DFT results

chalcopyrite MgSiAs2 (I-42d), temperature: 300, mass of: Mg, mass: 112.4 / Boltzmann equation in PBEsol, with Mg's mass set to 112.4 / mean lattice thermal conductivity at 300 K by the Boltzmann equation in PBEsol, with one element's mass changed: 6.66 W/(m K) / lattice thermal conductivity in its best direction at 300 K by the Boltzmann equation in PBEsol, with one element's mass changed: 6.98 W/(m K) / lattice thermal conductivity in its worst direction at 300 K by the Boltzmann equation in PBEsol, with one element's mass changed: 6.04 W/(m K) / ratio of the best direction's lattice thermal conductivity to the worst's at 300 K by the Boltzmann equation in PBEsol, with one element's mass changed: 1.16 / mean lattice thermal conductivity with one isotope of each element at 300 K by the Boltzmann equation in PBEsol, with one element's mass changed: 6.90 W/(m K) / mean width of the phonons, as a share of their frequency, at 300 K by the Boltzmann equation in PBEsol, with one element's mass changed: 0.92 %